First-principles data

* triclinic NaAuPbSe2 (P-1): r2SCAN meta-GGA lattice constant a 4.897 Å, lattice constant b 7.325 Å, lattice constant c 7.862 Å
* SrCu2SiS4 (I-42m), Ge substituting for Si, 1 in 4: SOGGA calculated widest gap near the Fermi level 1.060 eV, calculated gap between filled and empty levels 1.060 eV; vs lab value: undoped SrCu2SiS4 (trigonal): band gap 3.4 eV
* monoclinic In3PAs2 (Pm): PET-OMat-S (machine-learned potential) shear modulus (Hill average) 27.51 GPa, Young's modulus (Hill average) 69.96 GPa, Poisson's ratio (Hill average) 0.272, Vickers hardness (empirical estimate) 4.154 GPa, longitudinal speed of sound in a polycrystal 4.151 km/s, transverse speed of sound in a polycrystal 2.325 km/s
* rhombohedral BaSrSbI (R3m), tin on the antimony site (Sn_{Sb}), 1/7 substitution: HSE06 hybrid DFT lattice constant a 5.001 Å, lattice constant c 24.12 Å, mean distance from the doped site to its 6 nearest neighbours 3.401 Å, change in volume per atom 0.642 %